Simulation summary

| Formula | Symmetry | Case | Functional | Remark | Result |
|---|---|---|---|---|---|
| the gas-phase dissociative electron attachment e⁻ + Ti(CH2tBu)Cl3 → TiCl3 + CH2tBu⁻ | - | - | ωB97M-V//ωB97X-D3(BJ) | not checked against measurements | thermochemical threshold energy at 0 K 1.91 eV |
| cubic diamond (carbon) | - | substitutional Be paired with substitutional Al (Be_C–Al_C), in its lowest form at each charge | HSE06 | - | lowest principal value of the elastic dipole (positive if it expands the crystal) (charge 0) 9.0 eV; middle principal value of the elastic dipole (positive if it expands the crystal) (charge 0) 32.6 eV; highest principal value of the elastic dipole (positive if it expands the crystal) (charge 0) 41.4 eV |
| hydroxylated α-Al2O3 (0001) with terminal and bridging OH densities of 5.1 and 5.1 nm⁻² respectively | - | reaction O-H* + Si2Cl6 → O-Si(SiCl3)Cl2* + HCl (first ligand exchange; SiCl3 = trichlorosilyl), 1.37 nm² cell | r2SCAN+rVV10 | - | highest occupied level of the slab (before the step, relative to vacuum) -7.48 eV; lowest unoccupied level of the slab (before the step, relative to vacuum) -1.76 eV; change in the cell's outward dipole (at the transition state, from the surface before the step) -0.47 e Å; Hirshfeld charge of the reacting O atom (at the transition state) -0.22 e |
| surface reaction NH3(ads) → NH2(ads) + H(ads) on Cp-covered Ir(111) (1.9 Cp nm⁻²) | - | 1.61 nm² cell | rev-vdW-DF2 | this method missed its lab check on clean surfaces' barriers; the layer rearranges into a lower form than its reference; the layer has a lower arrangement that the search missed | reverse activation barrier from the separately adsorbed products 0.91 eV |
| amorphous InGaZnO4 with a surface OH density of 6.9 nm⁻² | - | band of the antisymmetric C-H stretch of CH3 bonded to Si (4 modes per cell) at the reacting site before the step O-H* + O-SiMe2(NMe2)* → (O)2SiMe2* + HNMe2 (earlier: SiMe2(NMe2)2 binds at O-H and loses NMe2 as HNMe2), 1.2 nm² cell | rev-vdW-DF2 | such values missed their lab check in r2SCAN+rVV10; one small patch, and a learned potential made the glass | harmonic wavenumber (intensity-weighted mean) 3011 cm-1 |
| a shorted capacitor of wurtzite Al0.67Sc0.33N (0001) between Mo(110) electrodes | - | 8 cation planes thick, ordered alloy with zigzag chains of the rarer cation, bcc Mo strained to fit the film, single domain, with 1/3 F added for each outermost cation at its top interface, polarized away from the top interface, planes counted from the interface that the polarization points away from | r2SCAN+rVV10 | not checked against measurements; an interface reacted | mean cation Bader charge in cation plane 1 2.21 e; mean cation Bader charge in cation plane 2 2.23 e; mean cation Bader charge in cation plane 3 2.23 e; mean cation Bader charge in cation plane 4 2.23 e; mean cation Bader charge in cation plane 5 2.22 e; mean cation Bader charge in cation plane 6 2.22 e |
| pentatitanium trisilicide (Ti5Si3) | P63/mcm | vacancy-assisted Ge migration, starting from Ge on Ti's site and a vacancy of Ti, whose lowest pair has Ge moved to Si's site | RPBE on r2SCAN geometries | the same calculation in r2SCAN missed its lab check; an upper bound | activation energy of diffusion at a fixed vacancy concentration 1.98 eV |
| amorphous In-Ga-Zn-O (In:Ga:Zn = 2:1:3) | - | Ga atom (bonded to 4 O; 3.54 Å from the defect) at an O vacancy (charge 0; the missing O was bonded to 1 Ga and 2 Zn; nearest metals Ga at 1.4 Å, Zn at 1.5 Å, Zn at 2.1 Å, Zn at 3.1 Å and In at 3.5 Å) | r²SCAN | such values missed their lab check; a learned potential made the glass | quadrupole coupling C_Q of ⁷¹Ga 7.0 MHz; field-gradient asymmetry η 0.58 |
| luzonite Ga0.75Al0.25As | P-43m | substitutional Na on the Al site (Na_Al), an ordered alloy | r²SCAN | the spin is unsure | unpaired electrons (charge 0) 2; unpaired electrons (charge -1) 1; unpaired electrons (charge -2) 0.0; local moment on the Na atom (charge 0, in its PAW sphere) 0.02 μB |
| the reaction Al(N(CH3)2)F2* → Al(N(CH3)2)F* + F* on Al-terminated Ni2Al3(10-11) | - | - | r2SCAN+rVV10//rev-vdW-DF2 | this method puts whole depositions too far uphill | reaction energy (each species adsorbed separately) 0.35 eV |
| otherwise clean Si(001)-2x1 strained in plane by −1.5% | - | reaction SiH3* → SiH2* + H* (decomposition of an adsorbed fragment; the group's H moves to a surface Si atom that is three or more bonds from its site, and its Si atom bonds to a surface Si atom that is two bonds from its site) at the two atoms of one dimer (Si-SiH3 and Si-H), 2.29 nm² cell | transition-state theory on RPBE//r2SCAN+rVV10 | r2SCAN+rVV10 missed its lab check on barriers; a bare dimer is flat rather than buckled in some state; a spin crossing wasn't calculated; its electronic state is in doubt | log10 of the rate constant of crossing the barrier in s⁻¹ (400 °C) 2.7; log10 of the rate constant of crossing the barrier in s⁻¹ (600 °C) 5.0; log10 of the rate constant of crossing the barrier in s⁻¹ (800 °C) 6.4; log10 of the rate constant of crossing the barrier in s⁻¹ (1000 °C) 7.4 |
| substitutional H on the Ti site 1.0 Å below the Si-terminated C49-TiSi2(021) surface | - | axes a < c < b, H sits at the side of the vacancy, whose formation is included | BEEF-vdW on rescaled rev-vdW-DF2 geometries | the same calculation in rev-vdW-DF2 missed its lab check on pure metals; the real surface would probably be partly covered by its own adatoms; metastable, as the impurity lies lower away from the site | substitution energy (H taken from gaseous ½ H2, Ti returned to solid Ti) 3.10 eV; segregation energy (from the like site 4.5 Å deep, negative if this site is favored) -0.83 eV |
| hydroxylated bixbyite In2O3(111) with 3.4 bridging OH/nm² | - | reaction OH* + H2S → SH* + H2O (surface group's replacement), 1.78 nm² cell | rev-vdW-DF2//r2SCAN+rVV10 | not checked against measurements; the product isn't quite the equation's | reaction energy (from the separated reactants to the separated products) -0.57 eV; reaction energy (from the separated reactants to the adsorbed products, before desorption) -0.89 eV; desorption energy of the gaseous product 0.32 eV |
| bimolecular gas-phase exchange MoBr4 + AlI3 → MoBr3I + AlBrI2 | - | - | CCSD(T)//ωB97X-D3(BJ) | not checked against measurements | reaction enthalpy at 298 K -13.9 kJ/mol |
| BN | F-43m | interstitial B, net spin 1 μB at charge +2 and 0 μB at charge +1 | HISS + one-dimensional multiphonon theory with HSE06 coupling | one charge is never the lowest (negative U); one vibration describes it poorly; such values missed their lab check badly, and real capture can be far faster | direct multiphonon capture cross-section at 300 K (hole capture at charge +1) 1.1e-17 cm² |
| (V_O + H) near the interface of amorphous SiO2 with overlying orthorhombic Hf0.5Zr0.5O2(100) | - | 3.0 Å into the orthorhombic Hf0.5Zr0.5O2 from interface 1 | HSE06 | one site in one model; includes a wider rearrangement of the stack; not checked against measurements | binding energy (positive if bound) relative to interstitial H 6.2 Å into the orthorhombic Hf0.5Zr0.5O2 (Fermi level at the CBM of orthorhombic Hf0.5Zr0.5O2) -0.39 eV |
| regular silicon–oxygen bond near the interface of HfO2/SiO2 on Si0.75Ge0.25(001) strained to silicon | - | 1.7 Å into the amorphous SiO2 from interface 1, the upper (001) face of Si0.75Ge0.25 against SiO2, total charge 0, reaction: among the atoms of Si-O + H2O, a step that breaks Hf-O and O-H and forms O-H and Si-O | HSE06 | one path at one site in one model; an end point may not be fully relaxed; not checked against measurements | reaction energy (final less initial state) 2.41 eV |
| N dangling bond (backed by two Si) with Se in place of the N near the interface of SiO2 on Si3N4 | - | 4.4 Å into the amorphous Si3N4 from interface 1 | TASK | one site in one model; shallow levels aren't counted | stable charge with the Fermi level at the VBM of amorphous Si3N4 1 e; stable charge with the Fermi level at the CBM of amorphous Si3N4 0.00 e |
| TaAl3 | I4/mmm | D022 structure, under a constant hydrostatic pressure of 8 GPa, in tension along [001], other stresses relaxed, stress and strain counted from the hydrostatic state | r²SCAN | past the first instability in r2SCAN | strain enthalpy (at 17.5% tensile strain) 352.5 meV/atom; strain enthalpy (at 20% tensile strain) 438.9 meV/atom; strain enthalpy (at 22.5% tensile strain) 528.6 meV/atom; strain enthalpy (at 25% tensile strain) 620.5 meV/atom; strain enthalpy (at 27.5% tensile strain) 713.1 meV/atom; strain enthalpy (at 30% tensile strain) 805.3 meV/atom |
| VOF(OH)3²⁻ ion in water solution | - | square pyramidal, doublet | ωB97M-V/SMD//B3LYP-D4 with 12 explicit outer waters | - | total intrinsic atomic orbital charge on the outer waters -0.56 e |
| wurtzite-type ZnO containing Y at 12.5% of cation sites and charge-balancing cation vacancies at 6.25% of cation sites | - | stress-free, one quasi-random Zn39Y6O48 cell, uniform polarization reversal through the layered hexagonal structure | r²SCAN | the same calculation in r2SCAN+rVV10 missed its lab check; includes an atom's hop to another site; real films switch at far lower fields | intrinsic coercive field from the path's steepest slope (forward) 16.6 MV/cm; intrinsic coercive field from the path's steepest slope (backward) 13.7 MV/cm |
| the reaction SiFI3* → SiI3* + F* on Ni/Si-terminated NiSi(010) (axes b < a < c) | - | - | optB88-vdW//rev-vdW-DF2 | the same calculation in rev-vdW-DF2 missed its lab check; it probably has a faster way to split; only an estimate, as no saddle converged; a reactant or product has no intact minimum | energy of the transition state relative to the gas-phase reactant -1.03 eV |
| the gas-phase dissociative electron attachment e⁻ + Mg(OH)(hfac) → Mg(OH) + hfac⁻ | - | hfac: hexafluoroacetylacetonato | r2SCAN-D4//ωB97X-D3(BJ) | not checked against measurements | thermochemical threshold energy at 0 K 1.25 eV |
| interstitial B at the coincidence interface of tetragonal MoSi2(110) with bcc Ta(110) | - | one solute atom per 1.06 nm², matched at 3:7 surface cells, rotated by 24.7°, Ta strained by 1.4% and -3.1% | RPBE | not checked against measurements; an idealized interface, with no sites tried inside the Ta | segregation energy from an interstitial site in bulk MoSi2 (negative if bound) (most stable site) -2.10 eV |
| the reaction Si3H8* + F* → SiH3SiH2SiH2* + HF* on Mo/Si-terminated tetragonal MoSi2(110) | - | - | harmonic transition-state theory on rev-vdW-DF2 | this method missed its lab check on barriers; an adsorbate has partly split | log10 of the forward rate constant in s⁻¹ (200 °C, per site at unit coverages) 0.8; log10 of the forward rate constant in s⁻¹ (300 °C, per site at unit coverages) 3.0; log10 of the forward rate constant in s⁻¹ (400 °C, per site at unit coverages) 4.5 |
| product complex of the gas-phase protolysis Ti(N(CH3)2)3Cp + N2H4 → Ti(N(CH3)2)2(NH2NH)Cp + HN(CH3)2 | - | singlet | PW6B95-D3(BJ)//ωB97X-D3(BJ) | not checked against measurements | enthalpy at 298 K relative to the separated reactants -48.1 kJ/mol |
| hydroxyl-covered β-Ga2O3(010) slab with 5.8 terminal and 5.8 bridging OH per nm² of surface | - | C atom (in C8H24N4Ta; bonded to 3 H and N; one of 8 alike) of the adsorbed product of the step O-H* + Ta(NMe2)5 → O-Ta(NMe2)4* + HNMe2, coverage 0.73 per nm² | HSE06 ΔSCF on r2SCAN+rVV10 geometries | its lab check passed, but had no case like this; the product may have lower forms | core-level C 1s binding energy (from the vacuum level of the adsorbate-free surface, calibrated to one measured line) 290.23 eV |
| a single Zr adatom at an A step (with a square microfacet) of Al(111) | - | - | PBEsol | the adatom is metastable, as it's lower once it enters or rearranges the surface | energy at the step's foot relative to the terrace -1.177 eV |
| a-SiC:H (42 at.% H, Si40C44H60) | - | reaction Si-CH3 + H2S → Si-SH + CH4 of one molecule with one Si-CH3 bond, at one 1.85 Å bond picked for a low transition state, with the attacked Si bonded to 4 C, and the leaving C to 3 H and 1 Si at angles of 105°, 111° and 116° to the bond | r2SCAN on r2SCAN+rVV10 geometries | barely checked against measurements; the glass is a bond-switching model; probably about 0.2 eV too low, to judge by coupled cluster on molecules | transition-state energy (relative to the free gas and the empty glass) 2.31 eV; activation barrier (from the molecule's lowest state beside the bond) 1.84 eV |
| an As vacancy near the interface of Al2O3 on In-terminated InAs(001) | - | 5.1 Å into the InAs from interface 1, the upper cation-terminated (001) face of InAs against Al2O3, at a site bonded to 4 In | HSE06 | one site in one model; one charge is only metastable; this method missed its lab check; includes rebonding | vertical level above valence band of InAs (charge -1 to -2) 1.24 eV; relaxation energy after the vertical transition (charge -1 to -2) 0.13 eV; vertical level above valence band of InAs (charge -2 to -1) 0.98 eV; relaxation energy after the vertical transition (charge -2 to -1) 0.14 eV; mass-weighted displacement ΔQ between the charge states (-1/-2) 4.2 amu^½ Å |
| the aqueous cleavage of the Ge-Ge bond of Ge(GeH3)2(OH)-GeH3 (a cluster model of germanium) by HF with H3O⁺ | - | 3 further explicit waters, etchant at 1 mol/L, its parts already together, associative path | PBE0-D3(BJ)/SMD//B3LYP-D4 | this method missed its lab check; the change with temperature is unreliable; ωB97M-V's barriers for Ge and SiGe are far above those from measured etch rates | log10 of the Eyring rate per bond in s⁻¹ (80 °C, 1 mol/L of preassociated etchant) -11.0 |
| ordered Ga0.75Al0.25P | P-43m | N interstitial defect (N_i), an ordered alloy | r²SCAN | - | Bader charge of the N atom (defect charge +2) -1.89 e; Bader charge of the N atom (defect charge 0) -2.07 e; Bader charge of the N atom (defect charge -1) -2.01 e |